DFT results

* (001)-oriented pyrite-type PdSb2 surface, 6.5 Å thick: vdW-DF-C09 (remark: doubtful) density of states within about 0.2 eV of the Fermi level 0.281 states/eV per atom